At the DFT-PBEsol level, intermetallic Sr4CuAg3Zn2 (No. 8) (+1% biaxial strain in the (001) plane) shows a density of states within about 0.2 eV of the Fermi level of 0.513 states/eV per atom, an energy relative to the unstrained cell of 1.149 meV/atom and a mean in-plane stress, positive in tension of 0.693 GPa.
According to vdW-DF-cx, intermetallic Ti4CoAu (No. 123) has a density of states within about 0.2 eV of the Fermi level of 0.652 states/eV per atom, a spin polarisation near the Fermi level of -2.60 % and a largest spin moment on one atom of 0.444 μB.
At the HSE12s level, intermetallic ReAu3Cu (No. 15) (-3% biaxial strain in the (100) plane, other dimensions held) shows a density of states within about 0.2 eV of the Fermi level of 0.245 states/eV per atom, a spin polarisation near the Fermi level of 29.16 % and a largest spin moment on one atom of 2.199 μB.
At the DFT-PBEsol level, the manganese iron lead arsenide Mn4Fe2PbAs (No. 115) (remark: doubtful) shows a density of states within about 0.2 eV of the Fermi level of 0.695 states/eV per atom, a spin polarisation near the Fermi level of 56.10 % and a largest spin moment on one atom of 3.007 μB.
At the DFT-PBEsol level, intermetallic Pd4ZnAg2 (No. 71) shows a density of states within about 0.2 eV of the Fermi level of 0.608 states/eV per atom.
According to hybrid DFT (HSE06), the vanadium nickel silicide VNi2Si2 (No. 139) has a density of states within about 0.2 eV of the Fermi level of 0.253 states/eV per atom, a spin polarisation near the Fermi level of -34.53 % and a largest spin moment on one atom of 1.360 μB.
According to BEEF-vdW, intermetallic Rh3Pt5 (No. 119) has a density of states within about 0.2 eV of the Fermi level of 1.972 states/eV per atom.
According to r²SCAN+D3(BJ), the vanadium titanium niobium sulfide VTiNbS6 (No. 8) has a density of states within about 0.2 eV of the Fermi level of 0.192 states/eV per atom, a spin polarisation near the Fermi level of 59.86 % and a largest spin moment on one atom of 1.242 μB.
At the HISS level, intermetallic MnCoPd2Ni2 (No. 10) (-0.75% uniaxial strain along [010]) (remark: doubtful: the cell isn't fully relaxed) shows a density of states within about 0.2 eV of the Fermi level of 0.302 states/eV per atom, a spin polarisation near the Fermi level of -37.88 %, a largest spin moment on one atom of 4.261 μB, an energy relative to the unstrained cell of -1.992 meV/atom and a uniaxial stress, positive in tension of -1.027 GPa.
At the DFT (r2SCAN) level, CdLaPd2 (R-3m) shows a density of states within about 0.2 eV of the Fermi level of 0.484 states/eV per atom and a mean Fermi velocity of 5.405 10⁵ m/s.
According to DFT (r2SCAN), Ni4IrCu2 (C2/m) has a density of states within about 0.2 eV of the Fermi level of 1.282 states/eV per atom, a shear modulus (Hill average) of 92.15 GPa, a Young's modulus (Hill average) of 243.2 GPa, a Poisson's ratio (Hill average) of 0.320, a longitudinal speed of sound in a polycrystal of 5.470 km/s and a transverse speed of sound in a polycrystal of 2.817 km/s.
At the hybrid DFT (HSE06) level, sulfur (No. 221) (at 1.5 GPa) shows a density of states within about 0.2 eV of the Fermi level of 0.364 states/eV per atom.
According to hybrid DFT (HSE06), intermetallic Fe5CoPd2Ni2 (No. 123) (+2% biaxial strain in the (001) plane, other dimensions held) (remark: doubtful: it relaxed to a cell whose proportions differ from the given one's by over 8%) has a density of states within about 0.2 eV of the Fermi level of 0.247 states/eV per atom, a spin polarisation near the Fermi level of -4.70 %, a largest spin moment on one atom of 3.576 μB, an energy relative to the unstrained cell of 4.612 meV/atom and a mean in-plane stress, positive in tension of 4.385 GPa.
At the mBEEF level, LaY2B6 (R-3m) shows a density of states within about 0.2 eV of the Fermi level of 0.416 states/eV per atom.
According to DFT (LDA), intermetallic Hf3Pt (No. 223) has a density of states within about 0.2 eV of the Fermi level of 1.113 states/eV per atom.
According to PBEsol+D3, intermetallic Bi2Au2Sn (No. 156) has a density of states within about 0.2 eV of the Fermi level of 0.575 states/eV per atom.